DFT results

1. Ir2Ga3 (P-3m1): vdW-DF-C09 density of states within about 0.2 eV of the Fermi level 0.543 states/eV per atom
2. GaAlNP (P222_1, orthorhombic): r2SCAN+rVV10 (remark: doubtful: the average over energy may be far from the value at the Fermi level itself, and can even change the other way) density of states within about 0.2 eV of the Fermi level 0.048 states/eV per atom
3. MoSe3 (Imma, orthorhombic): DFT-HSE06 density of states within about 0.2 eV of the Fermi level 0.554 states/eV per atom
4. TaInS2 (P-6m2, hexagonal), uniaxial strain ∥ [0001]: +2.4%: TM density of states within about 0.2 eV of the Fermi level 0.359 states/eV per atom, mean Fermi velocity 5.251 10⁵ m/s, uniaxial stress, positive in tension 3.066 GPa
5. Sc6SiGeC2 (Fm-3m, cubic), -0.8% biaxial strain parallel to (001): SCAN density of states within about 0.2 eV of the Fermi level 0.444 states/eV per atom
6. Mg2Y3Al (P-3m1): DFT-HSE06 density of states within about 0.2 eV of the Fermi level 0.693 states/eV per atom, shear modulus (Hill average) 35.72 GPa, Young's modulus (Hill average) 87.10 GPa, elastic constant C11 116.0 GPa, elastic constant C12 27.80 GPa, elastic constant C13 12.74 GPa
7. Cu4Si (I4/m, tetragonal), uniaxial strain ∥ [001]: +1.5%: DFT-r2SCAN density of states within about 0.2 eV of the Fermi level 0.251 states/eV per atom, energy relative to the unstrained cell 0.831 meV/atom, uniaxial stress, positive in tension 1.692 GPa
8. WRe2S5Te (P3m1, trigonal): HSE06+D3(BJ) density of states within about 0.2 eV of the Fermi level 0.276 states/eV per atom, spin polarisation near the Fermi level 26.99 %, largest spin moment on one atom 0.659 μB